Computed values

Crystal, Space group, Theory, Theoretical band gap with spin-orbit coupling [eV]
ScHf3Pt4, No. 6, DFT (r2SCAN), 0.00
Ca2CdOsO6, R3, DFT (r2SCAN), 0.00
Lu2Pt, No. 62, DFT (r2SCAN), 0.00
Sc2SnP, No. 166, DFT (r2SCAN), 0.00
Y2Ir2Ga, No. 15, DFT (r2SCAN), 0.00
Hf2TiAuC, No. 123, DFT (r2SCAN), 0.00
AuGeTe, No. 31, hybrid DFT (HSE06), 0.00
TlFe3Te3, No. 11, DFT (r2SCAN), 0.00